Computed values

[r2SCAN] Pb4SSe2Te (space group C2/m, no. 12), (001) surface plane, slab thickness = 21.3 Å: γ_surf = 0.41 J/m²
[r2SCAN+SOC] CaFePN (space group P4/nmm, no. 129), (100) surface plane, slab thickness = 3.6 Å (remark: doubtful: it includes the strain energy of another functional's geometry): γ_surf = 1.64 J/m²
[PET-OMat-S (machine-learned potential)] Mn3FeNi2 (space group P4/mmm, no. 123), (110) surface plane, slab thickness = 8.1 Å: γ_surf = 1.96 J/m²
[PBEsol] SrIn5 (space group P6/mmm, no. 191), (10-10) surface plane, slab thickness = 9.0 Å: γ_surf = 0.66 J/m²
[PET-OMAD-S (machine-learned potential)] AuCuZn2 (space group Pmmn, no. 59), (100) surface plane, slab thickness = 6.6 Å: γ_surf = 1.01 J/m²
[PBEsol] ordered PdIn0.5Ga0.5 (space group P4/mmm, no. 123), (110) surface plane, slab thickness = 10.9 Å: γ_surf = 0.98 J/m²
[BLYP] hcp metallic silver (space group P6_3/mmc, no. 194), (10-11) surface plane, slab thickness = 10.9 Å (remark: doubtful: it includes the strain energy of another functional's geometry): γ_surf = 0.53 J/m² [experiment: Ag (Fm-3m): mean surface energy 1.14 J/m² (crystal-vapour)]
[SCAN+rVV10] RbAg3Se2 (space group C2/m), (100) surface, 15.0 Å film (remark: doubtful: it includes the strain energy of another functional's geometry): γ_surf = 0.58 J/m²
[r2SCAN] NiZrP2 (space group P4/nmm, no. 129), (100) surface plane, slab thickness = 3.6 Å: γ_surf = 1.49 J/m²
[HSE03] Ag3PTe4 (space group Pmn2_1, no. 31), (100) surface plane, slab thickness = 13.0 Å (remark: doubtful: it includes the strain energy of another functional's geometry): γ_surf = 0.19 J/m²
[r2SCAN] FrCuO2 (space group Cmcm), (100) surface, 13.7 Å film: γ_surf = 0.22 J/m²
[r2SCAN] AgCuTl2Cl6 (space group I4/mmm, no. 139), (100) surface plane, slab thickness = 6.9 Å: γ_surf = 0.22 J/m²
[r2SCAN+SOC] Nb3Cr (space group Fm-3m), (110) surface, 9.0 Å film: γ_surf = 2.33 J/m²
[PBEsol] CaPdSeO6 (space group P312, no. 149), (11-20) surface plane, slab thickness = 5.0 Å: γ_surf = 1.19 J/m²
[PBEsol] MoFe4 (space group I4/m, no. 87), (110) surface plane, slab thickness = 13.5 Å: γ_surf = 3.21 J/m²
[r2SCAN] Fe4ZnGa (space group C2/m, no. 12), (110) surface plane, slab thickness = 7.0 Å: γ_surf = 1.41 J/m²
[r2SCAN] tetragonal CsAgCl2, (100) surface plane, slab thickness = 9.9 Å: γ_surf = 0.21 J/m²
[HSE06] ReCr2O6 (space group P4_2/mnm, no. 136), (100) surface plane, slab thickness = 4.5 Å (remark: doubtful: it includes the strain energy of another functional's geometry): γ_surf = 1.52 J/m²
[WC] LaAgCu (space group C2/m, no. 12), (110) surface plane, slab thickness = 7.7 Å (remark: doubtful: it includes the strain energy of another functional's geometry): γ_surf = 1.49 J/m²
[r2SCAN] ordered Rb0.5K0.5N2 (space group C2/m, no. 12), (010) surface plane, slab thickness = 8.9 Å: γ_surf = 0.30 J/m²
[LDA] In2GaPSb2 (space group I-4m2, no. 119), (100) surface plane, slab thickness = 4.4 Å (remark: doubtful: it includes the strain energy of another functional's geometry): γ_surf = 0.54 J/m²
[BLYP] VMoO5 (space group Cm), (010) surface, 3.7 Å film (remark: doubtful: it includes the strain energy of another functional's geometry): γ_surf = 0.01 J/m²
[HSE06] Au2GeBi2 (space group P-1, no. 2), (010) surface plane, slab thickness = 18.0 Å (remark: doubtful: it includes the strain energy of another functional's geometry): γ_surf = 0.50 J/m²
[r2SCAN+rVV10] Cd2GeSe4 (space group I-42m, no. 121), (101) surface plane, slab thickness = 15.7 Å (remark: doubtful: it includes the strain energy of another functional's geometry): γ_surf = 0.37 J/m²